Simulation summary

DFT (r2SCAN) gives Sr2Rh3Pt (R-3m) a site moments (Rh) of 0.07 μB.
DFT (r2SCAN) gives AmTiO3Cl (C2/m) a site moments (Am) of 5.29 μB.
DFT (r2SCAN) predicts that La4CoGa (C2/c) has a site moments (Co) of 0.83 μB and a site moments (Ga) of -0.03 μB.
DFT (r2SCAN) gives ZrTi3Fe2 (P4/mmm) a site moments (Fe) of 1.54 μB.
r²SCAN+rVV10 gives KLiPuBr5 (C2/c) a site moments (Pu) of 4.80 μB.
r²SCAN+rVV10 predicts that K4CeY3Te8 (R-3m) has a site moments (Ce) of 1.04 μB.
DFT (r2SCAN) predicts that AcAlIO6 (P312) has a site moments (I) of 0.11 μB and a site moments (O) of 0.12 μB.
DFT (r2SCAN) gives AcGaIO6 (P312) a site moments (I) of 0.11 μB and a site moments (O) of 0.12 μB.